Computed values

According to PBE+D3(BJ), NbWMo2Se8 [Imm2] (+1.5% biaxial strain in the (010) plane) has an energy relative to the unstrained cell of 5.771 meV/atom and a mean in-plane stress, positive in tension of 3.089 GPa.